P at the bcc Mo Σ9 (114)[1-10] symmetric tilt GB, 1 solute atom per 0.84 nm²
functional: DFT-PBEsol
remark: the same calculation in r2SCAN missed its lab check
segregation energy from a substitutional site in bulk Mo (negative if bound) (most stable site): -1.97 eV